DFT results

r2SCAN on r2SCAN+rVV10 geometries gives substitutional scandium at the Hf site in the 180° polarization domain wall lying on (010) in Pca2_1 HfO2 (defect of charge -1 at (0, 0, 0) in paraelectric parent coordinates, one per 53 Å² of wall, tetragonal pattern unreversed, polar layers unshifted, oxygen staying within its cation tetrahedron as the wall advances) (remark: not checked against measurements; uncorrected for its images' field, which can attract the wall) an E_a for the wall step through the defect, easier direction of 0.208 eV, an E_b (wall step through the defect, harder direction) of 0.305 eV, a largest overall uphill energy for the domain wall to get past the defect, easier of the two directions of 0.433 eV and an overall migration barrier of the domain wall past the defect in the harder direction of 0.433 eV.
r2SCAN gives a Ga atom (bonded to 5 O at 1.86 to 2.23 Å) in low-density amorphous InGaZnO4 (5.53 g/cm³) (defect-free, melt-quenched sample 2) (remark: such values missed their lab check; a learned potential made the glass; the sign means little, as η is near 1) a ⁷¹Ga quadrupolar coupling constant C_Q of -14.5 MHz and an EFG asymmetry parameter η of 0.99.
RPBE predicts that interfacial In in the Cu(111)/Si3N4(0001) coincidence interface (beta polymorph of Si3N4) (1 solute per 0.50 nm², 9:1 surface unit cell match, twist angle 0°, Si3N4 strain -0.3% and -0.3%) (remark: the same calculation in r2SCAN missed its lab check; an idealized interface, with no sites tried inside the Si3N4; the conductor would break within itself first; the fracture surfaces are metastable; includes a transfer of charge that parted faces wouldn't have) has a Rice-Wang embrittlement energy per solute atom, signed negative for embrittlers and positive for cohesion enhancers, solute ending up on the Si3N4 fracture surface of -0.37 eV.
r2SCAN on r2SCAN+rVV10 geometries predicts that an N atom (bonded to N and C, and to Si of the surface) of intact adsorbed benzotriazole on adsorbate-free Si(100) with buckled Si-Si dimers in a p(2×2) arrangement (areal coverage of 0.85 per square nanometer) (remark: less sure, as electrons probably drifted into a level that the hole pulls down) has an atoms-in-molecules (AIM) charge on N with the core vacancy present and its charge counted of -1.00 e and an adsorbate's uptake of Bader electrons in response to core ionisation (overstates the charge transfer) of 0.44.